Computed values

MoGe in P6/mmm, (101̄0) face, thickness t = 15.6 Å by PBE => electron work function 4.24 eV
In2AsBi, Se substituting for As in a sheet, 25% Se by r2SCAN+rVV10 (remark: doubtful) => electron work function 4.25 eV